Simulation summary

With HISS, we obtain for SrAg2Te2 [P-3m1] a theoretical E_g^dir of 2.111 eV and a hole conductivity effective mass (directional harmonic mean) of 0.322 mₑ.
With GAM, we obtain for Sn4SSe2Te [P2/m] (at 1.5 GPa) a volume of 29.8 Å³ per atom.
Calculations on KBiHf2O6 [Amm2] with PBEsol yield a hole conductivity effective mass (directional harmonic mean) of 1.730 mₑ.
With r2SCAN, we obtain for V2TiSi2C5 [P3m1] an a of 3.151 Å, a c of 13.18 Å, a D_calc of 3.899 g/cc, an average distance from each atom to its closest neighbor of 1.913 Å, a shortest C–neighbor distance in the first coordination shell of 1.859 Å and a distance from carbon to the furthest atom in its first coordination sphere of 2.098 Å.
Calculations on Ga2In4AsSb5 [Pmm2] with HSE06 yield a theoretical energy band gap of 0.19 eV.
With PBEsol, we obtain for LuZrFeGe2 [C2/m] a theoretical energy band gap of 0.00 eV.
Calculations on V2CrMo3Mn6 [I4mm] (under an applied pressure of 1.5 GPa) with r2SCAN yield a volume of 12.2 Å³ per atom.
With HSE06, we obtain for ZrTiV3Ir [R3m] a near-Fermi-level density of states (DOS, window half-width ≈ 0.2 eV) of 0.287 states/eV per atom.
With HISS, we obtain for C32H30O8S2 [P-1] (under an applied pressure of 0.5 GPa) a theoretical E_g^dir of 1.292 eV and a hole conductivity effective mass (directional harmonic mean) of 5.505 mₑ.
Calculations on BeHg3STe3 [Amm2] with r2SCAN yield a K_0 of 48 GPa.
With MACE-MPA-0 (machine-learned potential), we obtain for cesium tetrabromomanganate [I4/mmm] (remark: not the ground state) a lowest zone-centre optic mode frequency (negative when imaginary) of 23.34 cm-1.
Calculations on Zr5W2 [R-3m] with HSE06 yield a volume of 20.8 Å³ per atom.